Computed values

defect chalcopyrite ZnGa₂Te₄ in #82 (temperature: 300, bands: hse06, carriers: electrons, doping: 19) was studied in AMSET (r²SCAN's bands fitted to HSE06's, with spin-orbit coupling), where its Seebeck coefficient calculated with AMSET at 300 K and an electron concentration of 10¹⁹ cm⁻³ equals -239 uV/K.